Simulation summary

Pb2HfSnO6 (Amm2) by PBEsol -> calculated band gap 2.33 eV